DFT results

compound, symmetry, system, experimental value, method, remark, result
gallium telluride GaTe, -, "ultrathin sheet, -1% in-plane biaxial strain", -, PET-MAD-S 1.6 (machine-learned potential), -, softest optical mode frequency at q = 0 (negative if unstable) 44.91 cm⁻¹
GeBiSb3Se7, P3m1, -, -, HSE06, "doubtful: the step to a band edge, which was taken from another method's bands, may not hold here", calculated minimum direct band gap 0.291 eV
InGaSSe, -, "ultrathin sheet, +1% in-plane biaxial strain", -, LDA, doubtful, CBM depth below vacuum 4.67 eV
ZrGeSi2O8, I-4, -, -, rigid-ion Morse (force field), -, atomic volume 9.9 Å³/atom
Ta-W compound Ta2W3, C2/m, -, -, PET-OMat-S (machine-learned potential), -, softest optical mode frequency at q = 0 (negative if unstable) 116.2 cm⁻¹
osbornite (TiN), -, -, "shear modulus = 192 GPa (cubic), Young's modulus = 350 GPa, C11 = 625 GPa (cubic), C12 = 165 GPa (cubic)", PBEsol, -, density of states N(E) averaged over approximately EF ± 0.2 eV 0.401 states/eV per atom; average Fermi velocity 7.314 10⁵ m/s; Voigt–Reuss–Hill shear modulus 201.0 GPa; E_Hill 493.1 GPa; second-order elastic constant C11 641.9 GPa; second-order elastic constant C12 130.5 GPa
NaCl-type MgSe, -, "+2.4% biaxial strain parallel to (111), zero out-of-plane strain", "unstrained MgSe (zincblende, F-43m): band gap = 4.0 eV", GW (G0W0@PBE), -, calculated band gap 2.71 eV
sodium indium oxide NaInO2, R-3m, -, -, PBE+D3(BJ), -, atomic volume 15.7 Å³/atom
TiSeTe, -, "sheet, on the lattice of MoSeTe", -, PBE, doubtful, work function Φ 5.12 eV
titanium chromium nitride TiCr3N4, Pm-3m, -, -, AM05, -, formation enthalpy -0.74 eV atom⁻¹
lithium tantalum niobium oxide Li2TaNbO6, R3, -2% biaxial strain parallel to (0001), -, HSE06@PBE, -, calculated minimum direct band gap 5.520 eV
Si5C3Ge2, I-4m2, at 3 GPa, -, PBE, -, volume change -2.191 %